Simulation summary

trisilicon tetranitride, N knock-on, β-Si3N4-type cell of 182 atoms at 0 K, single simulation with 15.7 eV transferred to an atom on a triad axis and bound to 3 Si atoms, momentum transfer ∥ [-0.17 -0.01 0.19 -1], 70° from the direction toward a bonded atom, along a line at a perpendicular distance of 1.2 Å from the N atom 3.8 Å in front
functional: HSE06 on r2SCAN geometries
remark: not checked against measurements
highest potential energy of any trajectory frame, referenced to the ideal crystal: 13.63 eV